r2SCAN predicts that CaCoSi3 [Cmmm] has an ε_2 at 3 eV excluding the intraband (Drude) term of 13 and an ε_2 at 5 eV excluding the intraband (Drude) term of 9.6.
r2SCAN gives CuHg2F8 [C2/m] a worst-axis resistivity scaling figure of merit ρ_0 × λ of 985 ×10⁻¹⁶ Ω m².
r2SCAN predicts that Cd2Li4Sn [R-3m, rhombohedral] has a R at λ = 450 nm of 42 %, a R at λ = 550 nm of 39 %, a R at λ = 633 nm of 57 % and a R at λ = 650 nm of 59 %.
r2SCAN+rVV10 gives C4H8N4O2 [P-1] an average Bader charge of C of 1.03 e, an average Bader charge of H of 0.47 e, an average Bader charge of O of -1.28 e and an average Bader charge of N of -1.33 e.
r2SCAN gives SSn3Y5 [P63/mcm, hexagonal] a stiffness matrix element C11 of 164 GPa, a stiffness matrix element C12 of 41.8 GPa, a stiffness matrix element C13 of 34.6 GPa, a stiffness matrix element C33 of 118 GPa and a stiffness matrix element C44 of 48.1 GPa.
r2SCAN gives Nb3V8Al [P3m1] a minimum V–V interatomic distance of 2.46 Å, a minimum Nb–V interatomic distance of 2.92 Å and a minimum V–Al interatomic distance of 2.93 Å.
r2SCAN+U shifted to the HSE06 gap predicts that CrO4Sr2 [Pnma, orthorhombic] has a direct absorption edge (α = 1 μm⁻¹) of 3.38 eV, a calculated blueshift of the absorption onset from the bandgap of 0.31 eV, a direct absorption edge (α = 10 μm⁻¹) of 3.75 eV, a direct optical absorption coefficient α at λ = 589 nm of 0.00 per μm and an ideal solar cell efficiency for a 0.5 μm thick absorber with direct absorption only of 1.8 %.
r2SCAN predicts that Hf3Pd12Y [P4/mmm, tetragonal] has a density of states at the Fermi energy of 0.091 per eV per atom.